{"formula": "Mg2MnWO6", "sg": "R3", "xc": "r2SCAN+U", "magnetic moment [μ_B/atom]": 0.00}